First-principles data

Task: estimate the DFT (LDA) result for cubic Se2Zr (Fm-3m).
Answer: cell volume per atom 22.5 Å³/atom

Q: What does DFT-PBEsol give for orthorhombic Ag2AuCuIn12 (Pmm2) (at 1 GPa)?
A: The cell volume per atom is 23.4 Å³/atom.